## perovskite KCoF3 in Pm-3m
DFT (PBE) results
maximum local spin moment: 2.553 Bohr magnetons
lab value: ordered moment = 3.3 μB (perovskite, for Co)